DFT-PBEsol predicts that a (010)-oriented surface of Li₂Ga in Cmcm (film thickness 18.7 Å) has a surface energy of 1.3 J/m^2. DFT-PBE gives a (11-20)-oriented surface of bismuth antimonide in R3m (film thickness 8.9 Å) (remark: doubtful: it includes the strain energy of another functional's geometry) a surface energy of 0.2 J/m^2. DFT-PBE predicts that a (110)-oriented surface of NiCu in C2/m (film thickness 4.8 Å) has a surface energy of 2.0 J/m^2. rev-vdW-DF2 gives the (001) surface of AuSn2 in I4/mmm (19.4 Å film) a surface energy of 0.4 J/m^2. MEAM (force field) predicts that a (001)-oriented surface of elemental silver in Fm-3m (film thickness 18.2 Å) has a surface energy of 1.0 J/m^2. Measurements on Ag (Fm-3m) find a mean surface energy of 1.12 J/m² (at the melting point). DFT (LDA) gives a (001)-oriented surface of vanadium disilicide in Fddd (film thickness 6.2 Å) a surface energy of 2.4 J/m^2. PET-OMat-S (machine-learned potential) predicts that a (010)-oriented surface of CoFe₂ in Cmmm (film thickness 5.9 Å) has a surface energy of 2.4 J/m^2. PET-OMat-S (machine-learned potential) predicts that a (110)-oriented surface of fluorite-type Al₂Cu (film thickness 16.4 Å) has a surface energy of 1.3 J/m^2.